Computed values

## potassium hexafluoronickelate(IV) [Fm-3m], neutral F vacancy, relative to the pure elements, supercell of 36 atoms
DFT (LDA) results
remark: doubtful: it includes the strain energy of another functional's geometry
formation enthalpy: 2.57 eV

## O8RuSr4Ti [Cmmm]
BEEF-vdW results
remark: doubtful: it includes the strain energy of another functional's geometry
formation energy: -2.66 eV atom⁻¹